DFT results

PBE0 run on chalcopyrite AgFeSe2 finished: lattice constant a = 5.967 Å, lattice constant c = 11.063 Å